First-principles data

Task: estimate the PET-MAD-S 1.6 (machine-learned potential) result for PtMg₂Sr [Cmcm].
Answer: lowest optical phonon frequency at Γ (imaginary shown as negative) 51.19 1/cm

Task: estimate the DD-RSH-CAM result for a Sc atom occupying an As lattice site (6-fold site) in diarsenic triselenide [C2/m] (1 in 12).
Answer: calculated maximum gap around the Fermi energy 1.114 eV and calculated HOMO-LUMO energy gap ΔEHL 1.114 eV
Experimentally, undoped As2Se3 (amorphous) has an optical gap of 1.76 eV (300 K, liquid quenched).